Simulation summary

## supported Bi_3 cluster on bare TiC(100), lowest form found, unreacted with the surface
DFT-PBEsol results
remark: the same calculation in r2SCAN+rVV10 missed its lab check
binding energy per atom against isolated adatoms (positive if bound): 0.52 eV
energy to detach one atom as an isolated adatom: 0.52 eV
binding energy per atom against free atoms (positive if bound): 3.17 eV